Simulation summary

## MnCo<sub>2</sub>H<sub>3</sub> (Immm, orthorhombic)
DFT (r2SCAN) results
density ρ: 7.12 g/cm³
cohesion energy: 3.24 eV per atom
N(E$_{F}$): 0.371 per eV per atom

## LuNa$_{2}$IO$_{6}$ (P2$_{1}$/c)
DFT-PBE results
density ρ: 5.79 g/cm³
formation energy ΔE$_{cp}$ relative to the most competing phases: -28 meV atom⁻¹
cohesion energy: 4.26 eV per atom

## AlFeN$_{2}$F$_{6}$ (Ima2)
r2SCAN+U results
density ρ: 2.94 g/cm³
formation energy ΔE$_{cp}$ relative to the most competing phases: 21 meV atom⁻¹

## CuK$_{4}$O$_{4}$ (I$\bar{4}$2m)
DFT (r2SCAN) results
density ρ: 2.16 g/cm³
formation energy ΔE$_{cp}$ relative to the most competing phases: 170 meV atom⁻¹
cohesion energy: 3.12 eV per atom